Computed values

We ran HSEsol on Al1 As5 In5 P1 (Pm, no. 6) (remark: doubtful: it includes the strain energy of another functional's geometry) and found that its energy of mixing from In6PAs5 and Al6PAs5 in the Pm structure is 11.03 meV/atom.